Compound & Symmetry & System & Theory & Result \\
\hline
InO$_3$Sn & P$\bar{3}$1m, #162 & - & r2SCAN & lattice constant a 5.490 Å; lattice constant c 6.592 Å; density 5.434 g/cm³; mean distance to the nearest neighbour 2.021 Å; shortest distance from O to its first shell of neighbours 1.985 Å; longest distance from O to its first shell of neighbours 2.166 Å \\
TaPd & P4/nmm & +2% uniaxial strain along [100] & HSE06 & density of states within about 0.2 eV of the Fermi level 0.358 states/eV per atom; mean Fermi velocity 6.750 10⁵ m/s \\